{"compound": "low-density amorphous structure of InGaZnO4 at 5.53 grams per cubic centimetre", "system": "O atom (bonded to 1 Ga and 2 Zn; 3.63 Å from the defect) at an O vacancy (charge +2; the missing O was bonded to 2 Ga and 2 Zn; nearest metals Zn at 2.1 Å, Ga at 2.3 Å, Ga at 2.4 Å, Zn at 2.4 Å and Ga at 2.9 Å)", "method": "LAK on r2SCAN geometries", "remark": "such values missed their lab check; a learned potential made the glass", "¹⁷O NMR quadrupolar coupling parameter C_Q [MHz]": 5.02}